Simulation summary

wurtzite GaN in #186, manganese–scandium complex (MnGa–ScGa), charge +1, spin 3/2, about Cs symmetry, nucleus: Mn with 4 N at 1.85 to 1.96 Å, part of the defect and with the most spin by r2SCAN on HSE06 geometries (remark: not checked against measurements) → C_Q(⁵⁵Mn) -74.2 MHz